- NbWVSi6 [Fmm2]: MACE-MPA-0 (machine-learned potential) lowest optical phonon frequency at Γ (imaginary shown as negative) 133.6 cm^-1
- rhombohedral BTO, -1% biaxial strain parallel to (0001): DFT (PBE) lowest optical phonon frequency at Γ (imaginary shown as negative) 159.8 cm^-1, average ε_∞ 5.617, polarization-averaged long-wavelength refractive index 2.370, birefringence (n_e − n_o) -0.126; vs measured: unstrained BaTiO3 (P4mm): electronic permittivity 5.4, size of the birefringence 0.07 (single crystal); unstrained BaTiO3 (perovskite): refractive index 2.4 (optical)
- tetragonal intermetallic CoAgAl₂ [P4/mmm], -2% biaxial strain parallel to (001): DFT (PBEsol) lowest optical phonon frequency at Γ (imaginary shown as negative) 85.55 cm^-1
- trigonal scandium copper gallium oxide ScCu₂GaO₄ [P-3m1], in the ScCu₂InO₄ lattice: MACE-MPA-0 (machine-learned potential) lowest optical phonon frequency at Γ (imaginary shown as negative) 47.72 cm^-1
- Eu6ZnIn [P-6m2]: PET-OMat-S (machine-learned potential) lowest optical phonon frequency at Γ (imaginary shown as negative) -33.89 cm^-1
- tetragonal Au₂BC₂ [I4/mmm]: SevenNet-l3i5 (machine-learned potential) lowest optical phonon frequency at Γ (imaginary shown as negative) 25.96 cm^-1
- tetragonal zirconium tantalum carbide ZrTaC₂ [P4/mmm]: DFT (PBE) lowest optical phonon frequency at Γ (imaginary shown as negative) 191.7 cm^-1
- Sn2GeSi [P-4m2]: DFT-LDA lowest optical phonon frequency at Γ (imaginary shown as negative) 56.00 cm^-1
- monoclinic indium gallium yttrium nitride InGa₄YN₆ [Cm]: GFN1-xTB (tight binding) lowest optical phonon frequency at Γ (imaginary shown as negative) 46.63 cm^-1
- orthorhombic intermetallic W₃Mo₃PtAg [Pmmm]: EAM (force field) lowest optical phonon frequency at Γ (imaginary shown as negative) 69.57 cm^-1
- hexagonal Ga₂SeTe [P-6m2], 4 GPa: PET-OMat-S+D3(BJ) (machine-learned potential) lowest optical phonon frequency at Γ (imaginary shown as negative) 30.28 cm^-1
- CdZnS2 [P3m1]: DFT (PBEsol) lowest optical phonon frequency at Γ (imaginary shown as negative) 49.46 cm^-1, average ε_∞ 6.180, polarization-averaged long-wavelength refractive index 2.486